Calculated properties

formula & system & functional & remark & initial-state Zn 1s core-level binding energy shift relative to the Zn average in the defect-free film [eV] & initial-state Zn 1s core-level binding energy shift relative to the same atom in the defect-free structure [eV] \\
\hline
amorphous InGaZnO$_4$ & Zn atom (neighbours O at 1.92, 1.99, 2.05 and 2.06 Å; nearest metal Ga at 2.76 Å; 2.27 Å from the defect) at interstitial H (charge +1; as a hydroxyl; nearest metals Zn at 2.3 Å, Zn at 2.3 Å, Zn at 2.5 Å, In at 2.6 Å and Ga at 2.9 Å) & r2SCAN & not checked against measurements; a learned potential made the glass; without the cell's charged background, about 0.2 eV higher per unit of positive charge; with the core hole its sign may differ & 0.64 & 0.52 \\